Computed values

silicon dangling bond back-bonded to three carbon atoms near the interface of SiO2 with the (11-20) face of 4H-SiC, 0.8 Å into the 4H-SiC from interface 2, total charge 0, reaction: Si-H → bare Si + H in a nearby bond / r²SCAN (remark: one path at one site in one model; the bonds that change differ from those named; an end point may not be fully relaxed; a higher saddle may be missing; more than one step, with one saddle converged; the same calculation in HSE06 missed its lab check) / energy barrier from the initial state to the transition state: 4.21 eV
near-interface Si dangling bond (back bonds: 2 Si, 1 O) in a HfO2/SiO2/Si(001) stack, 0.6 Å into the Si from interface 1, the upper (001) face of Si against SiO2, total charge 0, reaction: Si-H + H′2 → Si-H′ + HH′ / r2SCAN+rVV10 (remark: one path at one site in one model; more than one step, with one saddle converged; the same calculation in HSE06 missed its lab check) / energy barrier from the initial state to the transition state: 1.76 eV / ETS − EFS: 2.25 eV
oxygen vacancy (V_O) close to the interface between amorphous Al2O3 and amorphous InGa3Zn2O8, 2.3 Å into the amorphous InGa3Zn2O8 from interface 2, total charge +1, reaction: H in the O vacancy → the vacancy + H on a nearby anion / r²SCAN (remark: one path at one site in one model; not checked against measurements) / energy barrier from the initial state to the transition state: 1.24 eV
unsaturated Si bond with three Si back-bonds near the SiO2/Si0.75Ge0.25(001) interface, Si0.75Ge0.25 being strained to Si, 0.8 Å into the Si0.75Ge0.25 from interface 2, total charge 0, reaction: Si-H + H′2 → Si-H′ + HH′ / r²SCAN (remark: one path at one site in one model; the same calculation in HSE06 missed its lab check) / energy barrier from the initial state to the transition state: 2.45 eV / ETS − EFS: 2.45 eV / energy of reaction (final minus initial state): 0.00 eV
twofold-coordinated N with a dangling bond (bonded to two Si) near Si3N4/Al0.25Ga0.75N interfaces on polar Al0.25Ga0.75N faces, 3.3 Å into the amorphous Si3N4 from interface 1, the metal face, (0001), of Al0.25Ga0.75N against Si3N4, total charge 0, reaction: N-H + H′2 → N-H′ + HH′ / HISS (remark: one path at one site in one model; not checked against measurements) / energy barrier from the initial state to the transition state: 2.06 eV / ETS − EFS: 2.06 eV / energy of reaction (final minus initial state): 0.00 eV
O₂Si≡Si• centre near the SiO2/Si(001) interface, model 2, 0.9 Å into the amorphous SiO2 from interface 1, total charge 0, reaction: Si-H + HF → Si-F + H2 / r2SCAN+rVV10 (remark: one path at one site in one model; the reactants have a lower arrangement; not checked against measurements) / energy barrier from the initial state to the transition state: 1.12 eV / energy of reaction (final minus initial state): -1.46 eV
an N dangling bond (backed by two Si and one Ga) near the interface of Si3N4 on the polar faces of GaN, 1.5 Å into the amorphous Si3N4 from interface 1, the Ga face, (0001), of GaN against Si3N4, total charge 0, reaction: N-H + H′2 → N-H′ + HH′ / HISS (remark: one path at one site in one model; not checked against measurements) / energy barrier from the initial state to the transition state: 1.59 eV / ETS − EFS: 1.59 eV / energy of reaction (final minus initial state): 0.00 eV
near-interfacial V_O in Si0.75Ge0.25(001)/SiO2/HfO2 (Si0.75Ge0.25 pseudomorphic to Si), 0.3 Å into the Si0.75Ge0.25 from interface 1, the upper (001) face of Si0.75Ge0.25 against SiO2, total charge 0, reaction: among the atoms of Si-Si + HCl, a step that breaks Si-Si and O-H and forms Si-H and Si-H / RPBE (remark: one path at one site in one model; a more direct path may be much lower; not checked against measurements) / energy barrier from the initial state to the transition state: 1.74 eV